Calculated properties

DFT (r2SCAN) gives Zn_W in a-WSi2 (site-averaged) (remark: a learned potential made the glass) a net atomic charge of Zn from Bader analysis of 0.19 e, a volume enclosed by the zero-flux surfaces around Zn of 12.4 Å^3, a magnetic moment per Zn atom of 0 μB and a shortest interatomic distance from Zn of 2.46 angstrom.
RPBE//r2SCAN+rVV10 predicts that the reaction Ta(NMe2)5 → Ta(NMe2)4* + NMe2* (dissociative adsorption) on pristine W(110) surface (A = 1.13 nm² per surface cell) (remark: not checked against measurements) has an energy change from the separated reactants to the product, at the best site located of -0.38 eV.
hybrid DFT (HSE06) gives a complex of La replacing Hf and interstitial H in zircon-type HfSiO4 (charge -1, spin 1/2, about C1 symmetry, nucleus: Hf with 8 O at 2.10 to 2.40 Å, 4.07 Å from the atom with the most spin) (remark: this charge is never the stable one; the isotropic part lacks core polarization) an A_iso(¹⁷⁷Hf) of 20.0 MHz and a ¹⁷⁷Hf dipolar HFC A_dip (A∥ = A_iso + 2A_dip) of 1.62 MHz.
r2SCAN+rVV10//rev-vdW-DF2 predicts that adsorbed SiH3SiH2SiH2 on the silicon-terminated (111) surface of CoSi2 already bearing 3.6 CO per square nanometer (in-plane cell area 1.12 nm²) (remark: the same calculation in rev-vdW-DF2 missed its lab check on clean surfaces) has a formation energy referenced to gas-phase SiH4 and H2 of -0.96 eV.
PBEsol on r2SCAN geometries gives H on O's site (1.3 Å outside the electrode's outer plane; nearest its centre are H at 0.0 Å, W at 1.9 Å and W at 2.0 Å) in a stack of amorphous HfO2 between W(110) electrodes with 6.2 more O per nm² (remark: atoms' shifts narrowly missed their lab check; one small model of the interface; the stack has a lower, rebuilt form) a defect-induced initial-state O 1s CLS of a single atom at 3.3 Å from the centre of the defect of 0.05 eV, a defect-induced initial-state W 4f CLS of a single atom at 3.3 Å from the centre of the defect of 0.04 eV, a defect-induced initial-state Hf 4f CLS of a single atom at 3.6 Å from the centre of the defect of 0.06 eV and a defect-induced initial-state W 4f CLS of a single atom at 3.7 Å from the centre of the defect of -0.02 eV.
r2SCAN molecular dynamics gives a lattice O atom given an initial recoil energy in Si2N2O (sinoite (c < b < a), bonded to 2 Si, 200-atom model, 0 K, kick ~3° from [001], 79° from aiming at a bonded neighbour, trajectory line 0.2 Å from the O atom 4.8 Å ahead) (remark: may be off, as a trajectory didn't conserve energy well) a maximum kinetic energy of any atom other than the PKA at a recoil energy of 17.2 eV of 1.9 eV.
transition-state theory on rev-vdW-DF2 with r2SCAN+rVV10's prefactor gives an isolated H adatom on single-layer WS2 (remark: the same calculation in r2SCAN+rVV10 missed its lab check on barriers) a per-path rate constant for hopping in the lowest-barrier direction at 25 °C of 1.6e+10 s⁻¹, a per-path rate constant for hopping in the lowest-barrier direction at 100 °C of 6.7e+10 s⁻¹, a per-path rate constant for hopping in the lowest-barrier direction at 250 °C of 3.7e+11 s⁻¹ and a per-path rate constant for hopping in the lowest-barrier direction at 400 °C of 1e+12 s⁻¹.
dielectric-dependent range-separated hybrid r2SCAN gives S-site Pt in free-standing 1T-SnS2 single layer (remark: such values missed their lab check) a trap level E_t − E_v (2+/0) of 1.15 eV, a trap depth E_c − E_t (2+/0) of 2.43 eV and an ε(+2/0) vs. vacuum of -6.87 eV.
harmonic transition-state theory on RPBE//rev-vdW-DF2 predicts that the reaction Ru(C6H6)(chd)* → Ru(chd)* + C6H6* on Ru(0001) precovered with 7.5 CO per nm² (1.59 nm² cell, chd: 1,3-cyclohexadiene) (remark: the path may rise further; any barrier to entering the layer is left out; only an estimate, as no saddle converged; may be too fast, as any rise to the separated fragments isn't counted) has a log10 of the reactive sticking coefficient at 300 °C, neglecting site blocking by the layer of -27.4.
harmonic transition-state theory on RPBE//rev-vdW-DF2 predicts that cyclo[C(CF3)CHC(CF3)OSiHO]* + * → cyclo[C(CF3)CHC(CF3)OSiO]* + H* over Ir(111) (remark: the saddle is mainly another motion than the bond's breaking) has a log10 of the forward rate coefficient in s⁻¹ at 200 °C of 8.2, a log10 of the forward rate coefficient in s⁻¹ at 300 °C of 9.1, a log10 of the forward rate coefficient in s⁻¹ at 400 °C of 9.7 and a log10 of the reverse rate coefficient in s⁻¹ per surface site at 300 °C, for unit coverages of the reacting species of 7.5.
r2SCAN+rVV10 predicts that the short-circuited Ru(0001)/Pca2_1-ZrO2(111)/Ru(0001) heterostructure (10 cation planes thick, hcp Ru strained to fit the film, abrupt single-domain model, polarization counted from cubic fluorite, planes counted from the interface that the polarization points away from) (remark: not checked against measurements) has a Fermi-level density of states of cation layer 1 of 0.089 per eV per cation, a Fermi-level density of states of cation layer 2 of 0.0048 per eV per cation, a Fermi-level density of states of cation layer 3 of 0.00025 per eV per cation, a Fermi-level density of states of cation layer 4 of 1.6e-05 per eV per cation, a Fermi-level density of states of cation layer 5 of 9.7e-07 per eV per cation and a Fermi-level density of states of cation layer 6 of 8.7e-07 per eV per cation.
DFT (r2SCAN) gives an O atom (neighbours Ga at 1.86 Å (which has 4 O), Ga at 1.88 Å (4 O), Ga at 1.92 Å (2 O); 2.72 Å from the defect) at an O vacancy with one H 2.1 Å away (charge 0; as H on metal; the missing O was bonded to 2 Ga; the metals nearest to the vacant site are Ga at 1.2 Å, Ga at 2.2 Å, Ga at 3.2 Å, Ga at 3.5 Å and Ga at 3.5 Å) in a-Ga2O3 (remark: a learned potential made the glass; this form is never the stable one in HSE06) a s-orbital spin population in the atom's PAW sphere of 0.006 electrons and a l = 1 projected spin population in the atom's PAW augmentation sphere of 0.022 electrons.
r2SCAN+rVV10 predicts that the band of the antisymmetric Hf-O stretch of O bonded to C and Hf (one mode per cell) at the reacting site after the step O-H* + Hf(OEt)4 → O-Hf(OEt)3* + EtOH on hydroxylated (101) face of α-cristobalite SiO2 with 4.9 OH nm⁻² present as single silanols (in-plane cell area of 1.6 nm²) (remark: such values missed their lab check in r2SCAN+rVV10; the product may have lower forms) has a band position (harmonic approximation) of 507 cm-1 and an ω_harm (D in place of H) of 468 cm-1.
transition-state theory on rev-vdW-DF2//r2SCAN+rVV10 predicts that the reaction O-AlMe(OiPr)* + N2O → O-Al(OMe)(OiPr)* + N2 (oxidant's insertion; following O-H* + AlMe2(OiPr) → O-AlMe(OiPr)* + CH4; the grafted Al is bonded to one O and one OH of the surface) on (0001) surface of α-Al2O3, hydroxylated with 15.3 bridging OH per nm² (in-plane supercell area of 1.37 nm²) (remark: not checked against measurements) has a log10 of the reaction rate per free site (s⁻¹) from the gas phase at 1 Torr and 100 °C of -10.9, a log10 of the reaction rate per free site (s⁻¹) from the gas phase at 1 Torr and 200 °C of -8.1, a log10 of the reaction rate per free site (s⁻¹) from the gas phase at 1 Torr and 300 °C of -6.3, a log10 of the reaction rate per free site (s⁻¹) from the gas phase at 1 Torr and 400 °C of -4.9, a log10 of the rate constant (s⁻¹) for reaction from the adsorbed state at 100 °C of -5.6 and a log10 of the rate constant (s⁻¹) for reaction from the adsorbed state at 200 °C of -2.0.
RPBE//rev-vdW-DF2 predicts that the reaction Ru(C6H6)(chd)* → Ru(cyclo[CH2CHCHCHCHCH])(C6H6)* + H* on Al-terminated RuAl(100) precovered with 14.9 Al per nm² (1.61 nm² cell, chd: 1,3-cyclohexadiene) (remark: the barrier may be too high, as the path starts above the reactants' lowest state; the layer is metastable; the barrier may be too low, as DFT didn't follow the whole path; the reactant is unbound in this method, so this means little) has a forward activation barrier from the adsorbed reactant of 0.81 eV.
PBEsol on rescaled r2SCAN geometries predicts that Cl bound to the Al vacancy in V2AlC in #194 (vacancy creation plus Cl insertion beside 3 V, HCl dissociating to supply Cl and give off H2, removed Al at the pure element's chemical potential) (remark: not checked against measurements) has an energy of solution ΔE_sol (ZPE not included) of 2.95 eV and an energy of solution corrected for zero-point vibrations using r2SCAN frequencies of 2.95 eV.
rev-vdW-DF2 predicts that I elimination from adsorbed cyclo[CH(SiI3)CHCHCHCH] to cyclo[CH(SiI2)CHCHCHCH]* and I* on the C54-TiSi2(131) surface terminated by both Si and Ti (axes a < b < c) (remark: this method missed its lab check; close to its periodic image, so may depend on the cell's size; it probably has a faster way to split) has a forward activation barrier from the adsorbed reactant of 0.09 eV and a saddle-point energy with respect to the gaseous reactant of -2.30 eV.
hybrid DFT (HSE06) gives Re replacing Zn in wurtzite ZnO in #186 (charge +2, spin 3/2, about Cs symmetry, nucleus: Zn with 4 O at 1.96 to 2.07 Å, 3.47 Å from the atom with the most spin, mean of 2 alike) a C_Q(⁶⁷Zn) of 11.7 MHz, a nuclear quadrupole coupling asymmetry η of 0.52, a spin density integrated over the atom's Voronoi cell of 0.006 electrons, a s-orbital spin population in the atom's PAW sphere of 0.002 electrons, a local p-channel spin population (PAW-sphere projection) of 0.002 electrons and a d-orbital spin population in the atom's PAW sphere of 0.001 electrons.
HSE06+D3(BJ) predicts that an O vacancy near the a-Al2O3/SnO(001) interface (a-Al2O3 side, 0.8 Å from interface 2, site with 2 Al nearest neighbors) (remark: one site in one model) has a net spin magnetic moment in charge state +2 of 0.00 μB and a R_min(Al-Al) across the vacancy (charge +2) of 4.18 angstrom.
ωB97M-V//r2SCAN+rVV10 predicts that the reaction HfCl* + F* + SiCl4(g) → HfCl2* + SiFCl3(g) at a top Hf atom (originally bonded to 6 F; already out on the surface, 6.3 Å from its lattice site) on fluorinated m-HfO2(-111) with 18.3 F/nm² (reconstructed surface, 1.31 nm² cell) (remark: not checked against measurements; the surface has many rebuilt forms, and lower ones may exist; the surface is metastable, as it has a lower form) has a reaction energy ΔE for taking up the ligand of -0.29 eV.
r2SCAN ΔSCF predicts that a Ti atom (bonded to 5 N at 2.05 to 2.25 Å and 1 Si at 2.87 Å; 1.9 Å from the defect's centre; in the electrode's outer plane against the amorphous SiO2) at an O vacancy (2.0 Å into the amorphous SiO2 from the electrode's outer plane) in a stack of amorphous HfO2 and amorphous SiO2 between TiN(001) electrodes with 1.7 more O per nm² (remark: atoms' shifts narrowly missed their lab check; one small model of the interface; the stack has a lower, rebuilt form) has a Ti 2p core-level shift relative to the same atom in the defect-free structure of -0.57 eV.
rev-vdW-DF2 predicts that NiCl adsorbed on (111)-oriented, Ni/Si-terminated NiSi after prior adsorption of 5.2 CH3 per nm² (in-plane cell area 1.16 nm²) (remark: this method missed its lab check on clean surfaces) has an E_f [reference phases: Ni(s), HCl(g), H2(g)] of -1.15 eV and a ΔE_ads relative to the clean surface (positive = weaker adsorption) of 0.76 eV.
hybrid DFT (HSE06) gives B replacing Si in 3C-SiC in #216 (M_tot = 1 μ_B at q = 0, M_tot = 0 μ_B at q = -1) (remark: from an extrapolated curve; such values missed their lab check) an E(q = 0, R_eq of q = -1) − E(q = 0, R_eq of q = 0) of 0.63 eV and a Huang–Rhys factor S for relaxation in charge state 0 from the geometry of charge state -1 of 14.
RPBE//r2SCAN+rVV10 predicts that a neutral N atom on Si's site in clean Si(001)-2×1, calculated in a cell of four dimers (1.18 nm² cell) (remark: r2SCAN+rVV10 missed its lab check; includes a rearrangement of the surface; the dopant has lost some of that site's bonds) has a segregation energy to the 2nd atomic layer from the 9th (negative = energetically favored) of -1.13 eV.
HSE06 on r2SCAN+rVV10 geometries gives Ti-doped monoclinic HfO2 (P21/c) with 12.5% of cation sites substituted (in-plane cell vectors of the polar phase's (001) plane scaled by 0% biaxial strain, own orientation of lowest energy, one special quasi-random Hf28Ti4O64 cell) (remark: not checked against measurements) a ΔE vs. polar Pca21 film of -62.3 meV per formula unit.
LAK with a full core hole on r2SCAN geometries predicts that an O atom (of a hydroxyl; neighbours Zn at 2.03 Å (which has 4 O), Zn at 2.07 Å (4 O), In at 2.33 Å (6 O); H at 0.965 Å; 0.97 Å from the defect) at interstitial H (charge +1; as a hydroxyl; nearest metals Zn at 2.6 Å, Zn at 2.6 Å, Zn at 2.7 Å, In at 2.9 Å and Ga at 3.1 Å) in InGaZnO4 (amorphous, quench rate = 270 K/ps) (remark: such values missed their lab check; a learned potential made the glass) has a ΔE_onset (O K-edge XAS, relative to the same atom without the defect) of 1.08 eV and an E_centroid(with defect) − E_centroid(without defect) for the same atom's O K-edge absorption of 0.67 eV.
HSE06-D3(BJ)//r2SCAN+rVV10 predicts that the etch step Cl2(g) → Cl (held as an anion, near the surface but with no covalent bond to it) + Cl (on the site's own Ge and its neighbour Si), with the surface's Ge-Si (the named bond) parted (the first reaction of Cl2 near the Ge-Si dimer bond of (*Si)2(*SiCl)GeCl) on Si0.5Ge0.5(100) (2×1) reconstruction with one Cl on each atom of the dimers (near the site: one Si atom starts bonded to Cl at 2.04, Ge at 2.38, Ge at 2.39, Ge at 2.46 Å, 1.22 nm² cell) (remark: not checked against measurements; one random arrangement of the alloy) has a pre-reaction adsorption energy, negative for a bound state of -0.21 eV and a reaction energy ΔE_r from the isolated reactants to the product of -0.03 eV.
binary-encounter-Bethe (BEB) theory on G0W0 levels//ωB97X-D3(BJ) gives gaseous SnCl4(thf) (name: tetrachloro(tetrahydrofuran)tin) (remark: not checked against measurements) an electron energy at which the ionization cross section peaks of 71 eV.
r2SCAN+rVV10 gives the etch step Cl(g) → Cl (on its neighbour Si), with the surface's Si-Si parted (the first reaction of Cl• near the Si-Si back bond of (*Si)2(*SiH)SiCl) on Si(100)-(2×1) slab fully H-capped at the dimers, one H per dimer atom (surface area of 1.18 nm² per cell) (remark: its electronic state is in doubt; the etchant has already bound at the start; the path was followed in a higher electronic state; the saddle may be that of another motion) a ΔZPE from the path's initial state to the transition state of -0.03 eV.
r2SCAN+rVV10 on rescaled r2SCAN geometries gives S bound to the Al vacancy in ScAl in #221 (S uptake from H2S with H2 evolution, at a site bordered by 1 Al and 4 Sc, counting the cost of creating the vacancy by moving one Al to its elemental phase) (remark: not checked against measurements) an energy of solution ΔE_sol (ZPE not included) of -0.40 eV and an energy of solution corrected for zero-point vibrations using r2SCAN frequencies of -0.48 eV.
r2SCAN molecular dynamics predicts that the recoil ejection of HCl from the surface of hydroxylated monoclinic HfO2(001), with 7.6 bridging OH per nm², then modified (added HCl: 7.6 per nm²) (kick along the outward normal to the group HCl as a whole, which has no covalent bonds to the surface and whose Cl is outermost, 1.06 nm² cell at 0 K, one trajectory after a recoil of 0.3624 eV) has an increase in potential energy at t = 38.8 fs of 0.07 eV, an increase in potential energy at t = 83.8 fs of 0.16 eV and an increase in potential energy at t = 139.3 fs of 0.22 eV.
HISS gives C_O point defect close to the interface of amorphous Al2O3 on amorphous InGaZnO4 (in the amorphous InGaZnO4, 0.1 Å away from interface 2) (remark: one site in one model; shallow levels aren't counted; includes a wider rearrangement of the stack; its depth differs with its charge) a most stable defect charge state with the Fermi energy at the amorphous InGaZnO4 valence-band edge of 6 e and a q at E_F = E_CBM of amorphous InGaZnO4 of 0.00 e.